Q: What does ωB97M-V//r2SCAN+rVV10 give for the reaction O-H* + Hf(NMe2)4 → O-Hf(NMe2)3* + HNMe2 (Hf(NMe2)4 = tetrakis(dimethylamido)hafnium) at a full inhibitor layer of phenylphosphonic acid (bound by PhPO3H2 + OH* → PC6H5O3* + H* + H2O; 3.3 per nm²), less one molecule per cell, on amorphous HfO2 surface bearing 6.7 OH groups per nm² (1.19 nm² cell) (remark: not checked against measurements; one patch of a glass that a learned potential made)?
A: The transition-state energy relative to the separated reactants is -0.73 eV, the activation energy E_a referenced to the adsorbed state is 0.44 eV, the transition-state energy difference between the inhibited and uninhibited surfaces (inhibited − uninhibited, each at its best site) is 1.40 eV, the adsorbed-product state energy with respect to the isolated reactants is -2.03 eV and the ΔE, separated reactants → separated products is -2.95 eV.